Simulation summary

## the reaction Ni(PF3)4* → Ni(PF3)3* + PF3* on Al/Ni-terminated NiAl(110) precovered with 1.8 CH3CH(CH2)CH3 per nm², 1.64 nm² cell
harmonic transition-state theory on optB88-vdW//rev-vdW-DF2 results
remark: the same calculation in rev-vdW-DF2 missed its lab check on clean surfaces' barriers; only an estimate, as no saddle converged; may be too fast, as any rise to the separated fragments isn't counted
decadic logarithm of the forward rate coefficient in s⁻¹ at 200 °C: -0.9
decadic logarithm of the forward rate coefficient in s⁻¹ at 300 °C: 1.5
decadic logarithm of the forward rate coefficient in s⁻¹ at 400 °C: 3.3
log10 of the probability of reaction per impinging gas molecule at 300 °C, provided the layer does not block it: -7.9

## reaction Al(CH3CH(CH2)CH3)2(CH3O)* → Al(CH3CH(CH2)CH3)(CH3O)* + CH3CH(CH2)CH3* on Al-terminated D023-ZrAl3(110)
harmonic transition-state theory on RPBE//rev-vdW-DF2 results
remark: no saddle, as the path falls straight to the products
decadic logarithm of the forward rate coefficient in s⁻¹ at 200 °C: 12.8
decadic logarithm of the forward rate coefficient in s⁻¹ at 300 °C: 12.8
decadic logarithm of the forward rate coefficient in s⁻¹ at 400 °C: 12.8
base-10 logarithm of the per-site reverse rate constant in s⁻¹ at 300 °C and unit coverages: 7.0
log10 of the reaction probability per gas-surface collision at 300 °C: -1.7

## reaction Ir(C2H4)2(acac)* → Ir(C2H4)(acac)* + C2H4* on Ir(211) precovered with 7.7 O per nm², 1.82 nm² cell, acac: acetylacetonate
harmonic transition-state theory on RPBE//rev-vdW-DF2 results
remark: DFT didn't follow the whole path; may be too fast, as any rise to the separated fragments isn't counted; the reactant is unbound in this method, so this means little
decadic logarithm of the forward rate coefficient in s⁻¹ at 200 °C: 1.0
decadic logarithm of the forward rate coefficient in s⁻¹ at 300 °C: 3.0
decadic logarithm of the forward rate coefficient in s⁻¹ at 400 °C: 4.5

## the reaction CH2C(O)CHC(CH)O* → CH2C(O)CHC(C)O* + H* on Rh(100)
harmonic transition-state theory on rev-vdW-DF2 results
remark: this method missed its lab check on barriers
decadic logarithm of the forward rate coefficient in s⁻¹ at 200 °C: 8.2
decadic logarithm of the forward rate coefficient in s⁻¹ at 300 °C: 9.2
decadic logarithm of the forward rate coefficient in s⁻¹ at 400 °C: 9.9
base-10 logarithm of the per-site reverse rate constant in s⁻¹ at 300 °C and unit coverages: 6.7

## dissociation of adsorbed Al(CH3O) into adsorbed Al and adsorbed CH3O on Al-terminated Al3Ta(110)
harmonic transition-state theory on optB88-vdW//rev-vdW-DF2 results
remark: the same calculation in rev-vdW-DF2 missed its lab check on barriers
decadic logarithm of the forward rate coefficient in s⁻¹ at 200 °C: 10.6
decadic logarithm of the forward rate coefficient in s⁻¹ at 300 °C: 11.0
decadic logarithm of the forward rate coefficient in s⁻¹ at 400 °C: 11.4
base-10 logarithm of the per-site reverse rate constant in s⁻¹ at 300 °C and unit coverages: 7.9

## CO2* → CO* + O* on Hf/N-terminated HfN(100)
harmonic transition-state theory on optB88-vdW//rev-vdW-DF2 results
remark: the same calculation in rev-vdW-DF2 missed its lab check on barriers
decadic logarithm of the forward rate coefficient in s⁻¹ at 200 °C: 11.4
decadic logarithm of the forward rate coefficient in s⁻¹ at 300 °C: 11.9
decadic logarithm of the forward rate coefficient in s⁻¹ at 400 °C: 12.2
base-10 logarithm of the per-site reverse rate constant in s⁻¹ at 300 °C and unit coverages: 9.7
log10 of the reaction probability per gas-surface collision at 300 °C: 0.0

## the reaction Mo(CH2CHCH2)Cp(CO)2* → Mo(CH2CHCH2)(CO)2* + (Cp)* on Mo(110) precovered with 4.6 O per nm², 1.75 nm² cell
harmonic transition-state theory on optB88-vdW//rev-vdW-DF2 results
remark: the same calculation in rev-vdW-DF2 missed its lab check on clean surfaces' barriers; the barrier may be too high, as the path starts above the reactants' lowest state; DFT didn't follow the whole path; may be too fast, as any rise to the separated fragments isn't counted
decadic logarithm of the forward rate coefficient in s⁻¹ at 200 °C: -9.3
decadic logarithm of the forward rate coefficient in s⁻¹ at 300 °C: -5.3
decadic logarithm of the forward rate coefficient in s⁻¹ at 400 °C: -2.5

## reaction Ru(dmbd)(CO)3* → Ru(dmbd)(CO)2* + CO* on Ru(0001) precovered with 7.5 NH per nm², 1.59 nm² cell, dmbd: 2,3-dimethylbutadiene
harmonic transition-state theory on rev-vdW-DF2 results
remark: this method missed its lab check on clean surfaces' barriers; a ligand is bound by another atom than usual; the layer has a lower arrangement that the search missed; may be too fast, as any rise to the separated fragments isn't counted
decadic logarithm of the forward rate coefficient in s⁻¹ at 200 °C: 12.5
decadic logarithm of the forward rate coefficient in s⁻¹ at 300 °C: 12.7
decadic logarithm of the forward rate coefficient in s⁻¹ at 400 °C: 12.9

## reaction Ti(N(CH3)2)3Cp(NH)* → Ti(N(CH3)2)3(Cp)* + NH* on N/Ti-terminated TiN(100)
harmonic transition-state theory on r²SCAN+rVV10//rev-vdW-DF2 results
remark: the same calculation in rev-vdW-DF2 missed its lab check on barriers; a much lower path may exist
decadic logarithm of the forward rate coefficient in s⁻¹ at 200 °C: -6.5
decadic logarithm of the forward rate coefficient in s⁻¹ at 300 °C: -2.5
decadic logarithm of the forward rate coefficient in s⁻¹ at 400 °C: 0.3
base-10 logarithm of the per-site reverse rate constant in s⁻¹ at 300 °C and unit coverages: 2.3

## P loss from adsorbed MoP(PF3)3 to give Mo(PF3)3* and P* on β-Mo2N(001) with Mo/N termination
harmonic transition-state theory on r²SCAN+rVV10//rev-vdW-DF2 results
remark: the same calculation in rev-vdW-DF2 missed its lab check on barriers; the program warned about an electronic state; no saddle was found on the path
decadic logarithm of the forward rate coefficient in s⁻¹ at 200 °C: 10.6
decadic logarithm of the forward rate coefficient in s⁻¹ at 300 °C: 10.9
decadic logarithm of the forward rate coefficient in s⁻¹ at 400 °C: 11.2
base-10 logarithm of the per-site reverse rate constant in s⁻¹ at 300 °C and unit coverages: 11.7

## TiCl2* → TiCl* + Cl* on Si/Ti-terminated Ti5Si3(0001)
harmonic transition-state theory on r²SCAN+rVV10//rev-vdW-DF2 results
remark: the same calculation in rev-vdW-DF2 missed its lab check on barriers; run without spin, with rev-vdW-DF2's change with spin added; the program warned about an electronic state
decadic logarithm of the forward rate coefficient in s⁻¹ at 200 °C: 8.6
decadic logarithm of the forward rate coefficient in s⁻¹ at 300 °C: 9.3
decadic logarithm of the forward rate coefficient in s⁻¹ at 400 °C: 9.8
base-10 logarithm of the per-site reverse rate constant in s⁻¹ at 300 °C and unit coverages: 5.3

## Si3H8(ads) → SiH3SiH2SiH2(ads) + H(ads) on WSi2(112) (tetragonal, Si termination, Cl precoverage 8.0 nm⁻²), lateral cell area: 1.24 nm²
harmonic transition-state theory on rev-vdW-DF2 results
remark: this method missed its lab check on clean surfaces' barriers; the surface itself rearranges; the layer rearranges into a lower form than its reference; the layer has a lower arrangement that the search missed; counts from the reactant's rearranged layer; the top may be too high, as its layer is in a higher form than the reactant's; may include a further rebuilding of the surface
decadic logarithm of the forward rate coefficient in s⁻¹ at 200 °C: 3.4
decadic logarithm of the forward rate coefficient in s⁻¹ at 300 °C: 4.6
decadic logarithm of the forward rate coefficient in s⁻¹ at 400 °C: 5.5

## reaction MoO2Br2* → MoOBr2* + O* on Si-terminated Mo3Si(110) precovered with 3.7 N(CH3)2 per nm², lateral cell area: 1.35 nm²
harmonic transition-state theory on RPBE//rev-vdW-DF2 results
remark: the layer rearranges into a higher form than its reference, and a lower one may exist; the search may have missed a lower arrangement of the layer; may be too fast, as any rise to the separated fragments isn't counted; the reactant is unbound in this method, so this means little
decadic logarithm of the forward rate coefficient in s⁻¹ at 200 °C: 8.1
decadic logarithm of the forward rate coefficient in s⁻¹ at 300 °C: 9.0
decadic logarithm of the forward rate coefficient in s⁻¹ at 400 °C: 9.6

## CCCHC(CF)O* → CCCHC(C)O* + F* on Al/Cu-terminated θ-CuAl2(101)
harmonic transition-state theory on RPBE//rev-vdW-DF2 results
remark: the surface itself rearranges
decadic logarithm of the forward rate coefficient in s⁻¹ at 200 °C: 2.5
decadic logarithm of the forward rate coefficient in s⁻¹ at 300 °C: 4.2
decadic logarithm of the forward rate coefficient in s⁻¹ at 400 °C: 5.4
base-10 logarithm of the per-site reverse rate constant in s⁻¹ at 300 °C and unit coverages: -14.7

## reaction Mo(N(CH3)2)4* → Mo(N(CH3)2)3* + N(CH3)2* on Si-terminated tetragonal MoSi2(112) precovered with 19.4 Mo per nm², lateral cell area: 1.65 nm²
harmonic transition-state theory on rev-vdW-DF2 results
remark: this method missed its lab check on clean surfaces' barriers; may be too fast, as any rise to the separated fragments isn't counted
decadic logarithm of the forward rate coefficient in s⁻¹ at 200 °C: 9.5
decadic logarithm of the forward rate coefficient in s⁻¹ at 300 °C: 10.1
decadic logarithm of the forward rate coefficient in s⁻¹ at 400 °C: 10.5
log10 of the reaction probability per gas-surface collision at 300 °C: 0.0

## reaction Cu(cyclo[CCHCHCHCH])(P(CH3)3)* → Cu(P(CH3)3)* + cyclo[CCHCHCHCH]* on Al/Cu-terminated η2-CuAl(001) (axes b < c < a)
harmonic transition-state theory on optB88-vdW//rev-vdW-DF2 results
remark: the same calculation in rev-vdW-DF2 missed its lab check on barriers
decadic logarithm of the forward rate coefficient in s⁻¹ at 200 °C: 5.2
decadic logarithm of the forward rate coefficient in s⁻¹ at 300 °C: 6.6
decadic logarithm of the forward rate coefficient in s⁻¹ at 400 °C: 7.6
base-10 logarithm of the per-site reverse rate constant in s⁻¹ at 300 °C and unit coverages: 4.2

## reaction Al(C2H5)(dmap)* → Al(dmap)* + C2H5* on Al-terminated Ni2Al3(10-11), dmap: 1-dimethylamino-2-propoxide
harmonic transition-state theory on r²SCAN+rVV10//rev-vdW-DF2 results
remark: the same calculation in rev-vdW-DF2 missed its lab check on barriers
decadic logarithm of the forward rate coefficient in s⁻¹ at 200 °C: 3.8
decadic logarithm of the forward rate coefficient in s⁻¹ at 300 °C: 5.3
decadic logarithm of the forward rate coefficient in s⁻¹ at 400 °C: 6.4
base-10 logarithm of the per-site reverse rate constant in s⁻¹ at 300 °C and unit coverages: 4.2

## elementary step NH2NH* + * → NH2N* + H* on Pt(111)
harmonic transition-state theory on RPBE//rev-vdW-DF2 results
decadic logarithm of the forward rate coefficient in s⁻¹ at 200 °C: 1.4
decadic logarithm of the forward rate coefficient in s⁻¹ at 300 °C: 3.5
decadic logarithm of the forward rate coefficient in s⁻¹ at 400 °C: 5.0
base-10 logarithm of the per-site reverse rate constant in s⁻¹ at 300 °C and unit coverages: 1.0

## elementary step [CH3][N]1[Si]2[N]([CH3])[C]12[CH3]* → cyclo[C(CH3)N(CH3)SiN(CH3)]* on the Co(0001) surface
harmonic transition-state theory on rev-vdW-DF2 results
remark: this method missed its lab check on barriers; an earlier saddle may be higher; further bonds break past the saddle
decadic logarithm of the forward rate coefficient in s⁻¹ at 200 °C: 3.3
decadic logarithm of the forward rate coefficient in s⁻¹ at 300 °C: 4.3
decadic logarithm of the forward rate coefficient in s⁻¹ at 400 °C: 5.1
common logarithm of the rate constant of the back reaction in s⁻¹ at 300 °C: 10.4

## Si2H6(ad) → 2 SiH3(ad) on Si-terminated TaSi2(10-12), precovered with 9.2 Cl per nm², lateral cell area: 1.53 nm²
harmonic transition-state theory on r²SCAN+rVV10//rev-vdW-DF2 results
remark: the same calculation in rev-vdW-DF2 missed its lab check on clean surfaces' barriers; the surface itself rearranges; the layer rearranges into a lower form than its reference; it may split as it lands; the layer has a lower arrangement that the search missed; counts from the reactant's rearranged layer; the top may be too high, as its layer is in a higher form than the reactant's; may include a further rebuilding of the surface; the layer is metastable; only an estimate, as no saddle converged
decadic logarithm of the forward rate coefficient in s⁻¹ at 200 °C: -21.6
decadic logarithm of the forward rate coefficient in s⁻¹ at 300 °C: -16.3
decadic logarithm of the forward rate coefficient in s⁻¹ at 400 °C: -12.5

## the reaction Ru(CO)5* → Ru(CO)4* + CO* on Al-terminated RuAl(100) precovered with 5.0 C2H5 per nm², 1.61 nm² cell
harmonic transition-state theory on optB88-vdW//rev-vdW-DF2 results
remark: the same calculation in rev-vdW-DF2 missed its lab check on clean surfaces' barriers; may be too fast, as any rise to the separated fragments isn't counted
decadic logarithm of the forward rate coefficient in s⁻¹ at 200 °C: 0.3
decadic logarithm of the forward rate coefficient in s⁻¹ at 300 °C: 2.5
decadic logarithm of the forward rate coefficient in s⁻¹ at 400 °C: 4.1
log10 of the probability of reaction per impinging gas molecule at 300 °C, provided the layer does not block it: -11.9

## reaction TiCpCl3* → TiCl3* + (Cp)* on Si-terminated C54-TiSi2(111) precovered with 7.3 CH3 per nm², lateral cell area: 1.36 nm²
harmonic transition-state theory on RPBE//rev-vdW-DF2 results
remark: the surface itself rearranges; the layer rearranges into a lower form than its reference; counts from the reactant's rearranged layer; the top may be too high, as its layer is in a higher form than the reactant's; may include a further rebuilding of the surface; only an estimate, as no saddle converged; may be too fast, as any rise to the separated fragments isn't counted; the reactant is unbound in this method, so this means little
decadic logarithm of the forward rate coefficient in s⁻¹ at 200 °C: -25.1
decadic logarithm of the forward rate coefficient in s⁻¹ at 300 °C: -18.1
decadic logarithm of the forward rate coefficient in s⁻¹ at 400 °C: -13.2

## reaction TiCpCl3* → TiCl3* + (Cp)* on Al-terminated γ-TiAl(110) precovered with 3.7 CH3CH(CH2)CH3 per nm², lateral cell area: 1.37 nm²
harmonic transition-state theory on r²SCAN+rVV10//rev-vdW-DF2 results
remark: the same calculation in rev-vdW-DF2 missed its lab check on clean surfaces' barriers; the surface itself rearranges; the layer rearranges into a higher form than its reference, and a lower one may exist; may include a further rebuilding of the surface; no saddle, and the path may rise further; the slab's lower magnetic state isn't used; may be too fast, as any rise to the separated fragments isn't counted
decadic logarithm of the forward rate coefficient in s⁻¹ at 200 °C: -5.5
decadic logarithm of the forward rate coefficient in s⁻¹ at 300 °C: -2.5
decadic logarithm of the forward rate coefficient in s⁻¹ at 400 °C: -0.3
log10 of the probability of reaction per impinging gas molecule at 300 °C, provided the layer does not block it: -15.3

## dissociation of adsorbed SiCl4 into adsorbed SiCl3 and adsorbed Cl on Si-terminated MnP-type RhSi(011) (axes b < a < c) precovered with 12.6 Si atoms/nm², lateral cell area: 1.58 nm²
harmonic transition-state theory on RPBE//rev-vdW-DF2 results
remark: the search may have missed a lower arrangement of the layer; the saddle is mainly another motion than the bond's breaking; may be too fast, as any rise to the separated fragments isn't counted; the reactant is unbound in this method, so this means little
decadic logarithm of the forward rate coefficient in s⁻¹ at 200 °C: 3.3
decadic logarithm of the forward rate coefficient in s⁻¹ at 300 °C: 4.9
decadic logarithm of the forward rate coefficient in s⁻¹ at 400 °C: 6.0